First-principles data

Task: estimate the PET-MAD-S 1.6 (machine-learned potential) result for Sc$_2$CS in R3m (cell parameters taken from Ga$_2$CS).
Answer: lowest zone-centre optic mode frequency (negative when imaginary) -96.98 cm⁻¹